compound & space group & system & method & result \\
\hline
Hf5Sn2 & Cmcm & (010)-oriented surface & the study of adsorption in HSE06 (starting from r²SCAN's structures) & Ead of H using HSE06 -0.312 eV \\
WRh2Zn & P4/mmm & (102)-oriented surface & the study of adsorption in HSE06 (starting from r²SCAN's structures) & Ead of H using HSE06 -0.95 eV; CO adsorption energy (HSE06) -2.082 eV; ΔE_ads(H) − ΔE_ads(CO) (HSE06) 1.14 eV \\
HfTiRu2 & P4/mmm & (110) surface & the study of adsorption in HSE06 (starting from r²SCAN's structures) & Ead of H using HSE06 -1.164 eV \\
half-Heusler TaRuSb & - & (110)-oriented surface & the study of adsorption in HSE06 (starting from r²SCAN+rVV10's structures) & Ead of H using HSE06 -0.85 eV \\
Ti2Nb2C3 & C2/m & (31-1)-oriented surface & the study of adsorption in HSE06 (starting from r²SCAN's structures) & Ead of H using HSE06 -0.994 eV \\
Hf2CuAs & P21/m & (10-1) surface & the study of adsorption in HSE06 (starting from r²SCAN's structures) & Ead of H using HSE06 -0.57 eV \\
HfRuP & P-62m & (11-21) surface & the study of adsorption in HSE06 (starting from r²SCAN's structures) & Ead of H using HSE06 -1.117 eV \\
Cu2CdSiSe4 & Pmn2_1 & (010)-oriented surface & the study of adsorption in HSE06 (starting from r²SCAN's structures) & Ead of H using HSE06 1.50 eV \\